DFT results

Within DFT (PBEsol), the (110) surface of orthorhombic MnFeNi$_2$ (Pmmm) (slab thickness = 8.1 Å) (remark: not the ground state) is found to have a mean density of states in a window of roughly ±0.2 eV centred on E$_F$ of 1.204 states/eV per atom, a spin polarisation of the electronic states near the Fermi level of -14.87 % and a largest local magnetic moment (spin contribution) of 3.461 Bohr magnetons.

Within DFT (r2SCAN), a neutral vacancy on the strontium sublattice (VSr) in orthorhombic SrCu$_2$Al$_3$ (Cmcm) (24-atom simulation cell) is found to have a mean density of states in a window of roughly ±0.4 eV centred on E$_F$ of 0.299 states/eV per atom.

Within DFT (r2SCAN), Fe6Co2PdPtNi6 (Fmm2) is found to have a volume per atom of 11.7 A^3/atom.

The (010) surface of monoclinic ordered Mg$_{0.5}$Cd$_{0.25}$Zn$_{0.25}$Se (Cm) (slab thickness = 4.2 Å) was studied in DFT (PBEsol), where its conduction band minimum below the vacuum level equals 3.48 eV.

Within hybrid DFT (HSE06), the (110) surface of tetragonal La$_5$CS$_4$ (I4/m) (slab thickness = 19.3 Å) is found to have a work function of 2.24 eV.

Within SevenNet-0 (machine-learned potential), the (100) surface of orthorhombic ordered In$_{0.6}$Al$_{0.4}$P$_{0.2}$As$_{0.8}$ (Imm2) (slab thickness = 8.3 Å) is found to have an E$_{surf}$ of 0.47 J m⁻².

Within DFT (r2SCAN), Nb2WSi3Ge3 (C2) is found to have a mass per unit volume of 8.293 g/cm³, a mean distance to the closest neighbouring atom of 2.595 Å, a unit-cell parameter a of 4.820 Å, a cell length b of 8.421 Å, a c-axis lattice parameter of 6.629 Å and an interaxial angle β in the conventional cell of 90.03 deg.

monoclinic Mg$_5$In$_2$Sn$_2$ (C2/m) was studied in DFT (PBEsol), where its volume per atom equals 23.9 A^3/atom.